Computed values

At the transition-state theory on r2SCAN+rVV10 (no better than guessing on published processes) level, the initial uptake of tricarbonyl(2,3-dimethylbutadiene)ruthenium after the inhibitor acetic acid (100 Pa; a full layer wherever it stays) on bare Cu(111) surface versus a methylated amorphous SiO₂ surface used to model SiOCH, with 2.8 Si-CH₃ and 1.4 OH per nm² (precursor at 10 Pa) (remark: this method missed its lab check on sticking probabilities; first steps on ideal surfaces, not a film's selectivity; one patch of a glass that a learned potential made; the slab may have a lower form; this approach missed its lab check on selectivity; uptake on Cu(111) is rough; uptake on SiOCH may be too high) shows a log10 of the uptake rate on Cu(111) over that on SiOCH (150 °C) of -8.4, a log10 of the uptake rate on Cu(111) over that on SiOCH (250 °C) of -7.2 and a log10 of the uptake rate on Cu(111) over that on SiOCH (350 °C) of -6.3.